In3BiS6 in P2_1/m / r2SCAN+rVV10 / cell volume per atom 23.1 Å³/atom
KNdC2O6 (001) in Pc / r2SCAN+rVV10 (remark: may be polar) / surface energy σ 0.74 J m⁻²
Sc4NiPt2 in I4/mmm / DFT-PBEsol / ρ 8.44 g/cm³ / formation energy ΔEcp relative to the most competing phases 92 meV atom⁻¹ / DOS at the Fermi level 0.67 per eV per atom
GaCsS3 in P2_1/c / DFT (r2SCAN) / high-frequency dielectric constant ε∞ 3.70 / frequency of the lowest Γ-point optical mode 23 cm^-1 / highest Γ-point phonon frequency including LO–TO splitting 492 cm^-1 / average polar-mode frequency ⟨ω⟩ 44 cm^-1
RuTbCaH6 in F-43m / hybrid DFT (HSE06) (remark: 4f levels left out) / calculated Eg 0.00 eV
RhRuMn6 in P4/mmm, j: 0.67, double counting: fixed, bands: r2scan, kelvin: 600 / r2SCAN+DMFT at 600 K with J = 0.67 eV and a fixed double counting / relative resistivity variation (assumed scattering rate 1/τ → 0.1/τ) 7 % / DMFT power factor in the paramagnetic state at 600 K 0.0 μW/(cm K²) / κe(600 K) from paramagnetic DMFT 17.2 W m⁻¹ K⁻¹
Ra5Nb4O15 in P-3m1 / DFT (r2SCAN) / enthalpy of formation -3.12 eV/atom
BaGeTeO6 in P312, wavelength: 355, thickness: 2000, diameter: 50, bias: 3, gap: HSE06, bands: semilocal / a photodiode's simulation (drift-diffusion, with HSE06's gap and AMSET on r2SCAN's bands) / quantum efficiency under 355 nm illumination 0.00 % / bandwidth-efficiency product 0.00 GHz
Mg2ZnS3 in Cc, temperature: 300, mass of: Zn, mass: 24.3 / Boltzmann equation in r2SCAN+rVV10, with Zn's mass set to 24.3 / average lattice thermal conductivity at 300 K (BTE, r2SCAN) with the atomic mass of one element changed 27.66 W m⁻¹ K⁻¹ / largest eigenvalue of κ_lat (r2SCAN, phonon BTE, T = 300 K, one element's mass altered) 29.26 W m⁻¹ K⁻¹ / κ_lat along the lowest-conductivity axis (T = 300 K, BTE, r²SCAN, mass of one atomic species changed) 26.20 W m⁻¹ K⁻¹ / κL,max/κL,min at 300 K (r²SCAN, BTE, mass of one element modified) 1.12 / orientationally averaged lattice thermal conductivity κl at 300 K with monoisotopic elements and mass substitution on one species (Peierls–Boltzmann equation, r2SCAN) 28.78 W m⁻¹ K⁻¹ / average phonon linewidth-to-frequency ratio at 300 K from the r2SCAN Boltzmann transport equation with the mass of one element modified 0.69 %
Ga2Mo3O12 in Pbcn / r2SCAN+U, of the electrons alone, at long wavelengths / refractive index 1.801 / Δn 0.028
Ir2Mg3P2 in C2/m / DFT (r2SCAN) / enthalpy of formation -0.47 eV/atom
MoKCs2F6 (331) in Fm-3m / r2SCAN+U (remark: may be polar) / surface energy σ 0.45 J m⁻²
CdGe2O5 in P-1 / r2SCAN+rVV10 / ρ 6.32 g/cm³ / formation energy ΔEcp relative to the most competing phases 9 meV atom⁻¹ / cohesion energy 4.73 eV/atom
double perovskite WMgSr2O6 in I4/m / TASK / calculated smallest vertical gap minus fundamental gap at the TASK level 0.02 eV
La5Bi2O12 in C2/m / DFT (r2SCAN) / ρ 6.84 g/cm³ / formation energy ΔEcp relative to the most competing phases 83 meV atom⁻¹ / cohesion energy 5.86 eV/atom / DOS at the Fermi level 0.12 per eV per atom
Zr2YN3 (10-12) in P-3m1 / DFT (r2SCAN) / surface energy σ 1.45 J m⁻²
Pd5MgTe (113) in P4/mmm / DFT (r2SCAN) / surface energy σ 1.19 J m⁻²
GaSm3O6 in Cmc2_1 / DFT (r2SCAN) / static dielectric constant 13.9
GaCo3Fe2 in P-3m1 / DFT (r2SCAN) / maximum atomic magnetic moment μ_max 3.00 μ_B / magnetization 1.71 T / Fermi-level spin polarization magnitude 65 % / magnetic energy difference ΔE = E_other − EFM (lowest-energy other order) 115 meV per magnetic atom
TiNb2C2 in C2/c / r2SCAN with the coupling to phonons / linear specific heat coefficient γel (r2SCAN, incl. any SOC correction) 13.46 mJ/(mol K²)
CrB-type VB / DFT (r2SCAN) / phonon-limited resistivity at 300 K along the most conductive direction (r2SCAN, with any spin-orbit correction) 8.84 uOhm cm
Tm3N2S in P-3m1 / DFT (r2SCAN) / bulk modulus B0 152 GPa
AuY (110) in Cmcm / DFT (r2SCAN) / surface energy σ 1.17 J m⁻²
GaCd2CuTe4 in I-4 / r2SCAN, on the structure from HSEsol / high-frequency dielectric constant calculated with r2SCAN 9.20